[LDA on r2SCAN+rVV10 geometries] a free-standing (100) film of 6 cation layers cut from polar orthorhombic (Pca21) HfO2, polar axis c, 1×2 cell, bare, doped with 2 Gd for Hf and 1 O vacancy per 51 Å² cell, dopants in the outermost cation layer (remark: the same calculation in r2SCAN+rVV10 missed its lab check; the doped film is only metastable; the doped film is only metastable with the dopants in the middle): ΔE_seg with respect to the film centre (negative favours segregation) = -0.735 eV per Gd
[r2SCAN+rVV10] unsupported 6-cation-layer (100) slab cleaved from ferroelectric o-Hf₀.₅Zr₀.₅O₂ (Pca21), polar axis c, Hf and Zr in alternate planes, 1×2 cell, bare, doped with 2 Gd for Hf and 1 O vacancy per 51 Å² cell, dopants in the outermost cation layer at the face with the lower vacuum level before doping (remark: this method missed its lab check; the doped film is only metastable; the doped film is only metastable with the dopants in the middle): ΔE_seg with respect to the film centre (negative favours segregation) = -0.608 eV per Gd